Computed values

When rhombohedral ordered RuGe$_{0.125}$Si$_{0.875}$ (R3, No. 146) is calculated with MACE-MPA-0 (machine-learned potential), the modulus of rigidity (Hill average) is 111.6 GPa, the E$_{VRH}$ is 277.7 GPa, the C11 is 353.9 GPa, the C12 is 113.0 GPa, the C13 is 82.50 GPa and the C33 is 367.5 GPa.
We ran CHGNet 0.3.0 (machine-learned potential) on hexagonal CoLi$_8$O$_6$ (P6$_3$cm, No. 185) (+2% strain along the [0001] axis, no transverse cell relaxation) and found that its energy relative to the unstrained structure is 1.040 meV per atom and its stress along the uniaxial loading direction (positive for tension) is 1.654 GPa.